{"compound": "SnO2:Ta (P42/mnm, 2.08% of Sn sites, [Ta] = 5.7×10²⁰ cm⁻³)", "system": "without spin-orbit coupling, periodic arrangement of neutral dopant atoms, undoped bulk r2SCAN cell dimensions", "method": "LAK on r2SCAN geometries", "remark": "not checked against measurements", "mean energy of the lowest Ta d level in the conduction band (above the valence band edge) [eV]": 3.50, "bottom of the lowest Ta d level in the conduction band (above the valence band edge) [eV]": 3.46, "top of the lowest Ta d level in the conduction band (above the valence band edge) [eV]": 3.59, "filling of the lowest Ta d level in the conduction band [%]": 0.0, "share on Ta of the lowest Ta d level in the conduction band [%]": 60}